DFT results

| formula | theory | remark | result |
|---|---|---|---|
| one Mn atom on free-standing monolayer graphene with a single C vacancy at 2% biaxial stretching | HSE06+rVV10 on r2SCAN+rVV10 geometries | not checked against measurements | barrier to pass through the sheet from where it lands 2.12 eV |
| single Cd atom on free-standing pristine h-BN monolayer | r2SCAN+rVV10 | not checked against measurements | barrier to pass through the sheet from where it lands 10.56 eV |
| single Hf atom on free-standing graphene with a six-atom vacancy (one ring removed) whose 6 edge atoms are substituted by O | r2SCAN+rVV10 | not checked against measurements; the atom falls into the opening, which then holds it; a hop in from further out wasn't calculated; leaving the opening costs more | barrier to pass through the sheet from where it lands 0.00 eV |
| single K adatom on suspended graphene with a six-atom vacancy formed by removing one hexagonal ring | rev-vdW-DF2 on r2SCAN+rVV10 geometries | not checked against measurements; leaving the opening costs more | barrier to pass through the sheet from where it lands 0.13 eV |
| single In atom on freestanding 1H-phase TaS2 monolayer with two S vacancies on opposite faces at nearest sites | RPBE on rev-vdW-DF2 geometries | not checked against measurements; assumes that the spin changes freely | barrier to pass through the sheet from where it lands 2.79 eV |
| one Co atom on free-standing monolayer GaSe with one Se vacancy in the upper face | r2SCAN+rVV10 | not checked against measurements; a trap on the path costs more to leave; from below, a trap on the path costs more to leave; leaving the opening costs more | barrier to pass through the sheet from where it lands (from above) 1.26 eV; barrier to pass through the sheet from where it lands (from below) 0.03 eV |
| single Re atom on freestanding pristine monolayer 1H-WS2 | rev-vdW-DF2 on r2SCAN+rVV10 geometries | not checked against measurements; a trap on the path costs more to leave; assumes that the spin changes freely | barrier to pass through the sheet from where it lands 2.18 eV |
| single Co atom on freestanding 1H-phase WS2 monolayer with two S vacancies on opposite faces at nearest sites | rev-vdW-DF2 on r2SCAN+rVV10 geometries | not checked against measurements | barrier to pass through the sheet from where it lands 2.30 eV |
| one Ni atom on free-standing monolayer 1T-PtS2 with two S vacancies, one in each face and as close as they can be | rev-vdW-DF2 on r2SCAN+rVV10 geometries | not checked against measurements; the empty opening is metastable; assumes that the spin changes freely; leaving the opening costs more | barrier to pass through the sheet from where it lands 1.22 eV |
| K adatom on free-standing single-layer 1H-MoS2 with a 21.8° tilt boundary of 5- and 7-fold rings containing Mo-Mo bonds | r2SCAN+rVV10 | not checked against measurements | barrier to pass through the sheet from where it lands 7.75 eV |
| one Co atom on free-standing monolayer graphene with a single C vacancy at 2% biaxial stretching | HSE06+rVV10 on r2SCAN+rVV10 geometries | not checked against measurements; leaving the opening costs more | barrier to pass through the sheet from where it lands 2.30 eV |
| single Al atom on free-standing monolayer 1H-WS2 with one S of the top layer substituted by O | HSE06+rVV10 on r2SCAN+rVV10 geometries | not checked against measurements | barrier to pass through the sheet from where it lands (from above) 4.80 eV; barrier to pass through the sheet from where it lands (from below) 4.12 eV |
| one Sr atom on free-standing pristine monolayer 1T-PtS2 | HSE06+rVV10 on r2SCAN+rVV10 geometries | not checked against measurements; assumes that the spin changes freely | barrier to pass through the sheet from where it lands 4.21 eV; barrier to pass through the sheet from its deepest site 4.39 eV |
| single Ti atom on freestanding single-vacancy (SV) graphene, one C atom removed | HSE06+rVV10 on r2SCAN+rVV10 geometries | not checked against measurements; leaving the opening costs more | barrier to pass through the sheet from where it lands 3.88 eV |
| one Cs adatom on freestanding monolayer h-BN with a ring vacancy of six atoms whose 6 edge atoms each bear one H | r2SCAN+rVV10 | not checked against measurements | barrier to pass through the sheet from where it lands 2.63 eV |
| single Re atom on freestanding pristine monolayer 1H-MoTe2 | RPBE on r2SCAN+rVV10 geometries | not checked against measurements; a trap on the path costs more to leave | barrier to pass through the sheet from where it lands 0.02 eV |
| one Au atom on free-standing pristine monolayer 1T-PtS2 | rev-vdW-DF2 on r2SCAN+rVV10 geometries | not checked against measurements | barrier to pass through the sheet from where it lands 2.41 eV |
| single Ir atom on freestanding monolayer h-BN with a single B vacancy whose 3 rim atoms are exchanged for O | RPBE on r2SCAN+rVV10 geometries | not checked against measurements | barrier to pass through the sheet from where it lands 1.56 eV |
| isolated Cu atom on substrate-free 1H-WS2 single layer with two side-by-side through-thickness S divacancies | rev-vdW-DF2 on r2SCAN+rVV10 geometries | not checked against measurements | barrier to pass through the sheet from where it lands 2.13 eV |
| single Sb atom on free-standing monolayer 1H-WSe2 with a V_WSe3 vacancy complex (one W and three neighbouring Se, cut from the upper face) | rev-vdW-DF2 on r2SCAN+rVV10 geometries | not checked against measurements; leaving the opening costs more | barrier to pass through the sheet from where it lands (from above) 1.14 eV; barrier to pass through the sheet from where it lands (from below) 1.08 eV |
| single Pt atom on freestanding 1H-phase MoTe2 monolayer with two Te vacancies on opposite faces at nearest sites | RPBE on r2SCAN+rVV10 geometries | not checked against measurements; a trap on the path costs more to leave; leaving the opening costs more | barrier to pass through the sheet from where it lands 0.62 eV |
| single Pt atom on S-deficient freestanding monolayer 1T-SnS2, with a closest pair of S atoms removed from the top and bottom surfaces | rev-vdW-DF2 on r2SCAN+rVV10 geometries | not checked against measurements | barrier to pass through the sheet from where it lands 1.39 eV |
| one Bi adatom on freestanding monolayer h-BN with a ring vacancy of six atoms whose 6 edge atoms each bear one H | RPBE on r2SCAN+rVV10 geometries | not checked against measurements; assumes that the spin changes freely | barrier to pass through the sheet from where it lands 1.95 eV |
| single W atom on free-standing graphene with a six-atom vacancy (one ring removed) whose 6 edge atoms are substituted by O | HSE06+rVV10 on r2SCAN+rVV10 geometries | not checked against measurements; assumes that the spin changes freely | barrier to pass through the sheet from where it lands 1.15 eV |
| K single atom + V_S(top) in free-standing 1H-WS2 monolayer | rev-vdW-DF2 on r2SCAN+rVV10 geometries | not checked against measurements | barrier to pass through the sheet from where it lands (from above) 10.85 eV; barrier to pass through the sheet from where it lands (from below) 10.48 eV |
| single Ru atom on free-standing monolayer 1H-MoSe2 with one Se of the top layer substituted by O | r2SCAN+rVV10 | not checked against measurements; a trap on the path costs more to leave; from below, a trap on the path costs more to leave; assumes that the spin changes freely | barrier to pass through the sheet from where it lands (from above) 1.05 eV; barrier to pass through the sheet from where it lands (from below) 1.21 eV |
| single Sr atom on freestanding pristine monolayer 1H-MoSe2 | RPBE on r2SCAN+rVV10 geometries | not checked against measurements; assumes that the spin changes freely | barrier to pass through the sheet from where it lands 5.50 eV |
| single Ta atom on freestanding monolayer h-BN with a single B vacancy whose 3 rim atoms are exchanged for O | r2SCAN+rVV10 | not checked against measurements; a trap on the path costs more to leave; assumes that the spin changes freely | barrier to pass through the sheet from where it lands 0.90 eV |
| single Ti atom on freestanding pristine monolayer 1T-PtS2 | HSE06+rVV10 on r2SCAN+rVV10 geometries | not checked against measurements; may not be converged; a trap on the path costs more to leave | barrier to pass through the sheet from where it lands 0.61 eV |
| single Sn atom on freestanding pristine monolayer 1T-PtSe2 | r2SCAN+rVV10 | not checked against measurements; a trap on the path costs more to leave | barrier to pass through the sheet from where it lands 1.55 eV |
| one Sb atom on a free-standing h-BN sheet, one layer thick, with a 21.8° grain boundary built from 5-7 dislocation cores with B-B bonds | RPBE on r2SCAN+rVV10 geometries | not checked against measurements | barrier to pass through the sheet from where it lands (from above) 5.75 eV; barrier to pass through the sheet from where it lands (from below) 5.75 eV |
| one Zr atom on free-standing monolayer 1H-MoS2 with one Mo vacancy | r2SCAN+rVV10 | not checked against measurements; the atom falls into the opening, which then holds it; leaving the opening costs more | barrier to pass through the sheet from where it lands 0.00 eV |